Calculated properties

r²SCAN predicts that monoclinic RbRhS2O8 [C2/m] has a volume of 14.1 A^3/atom.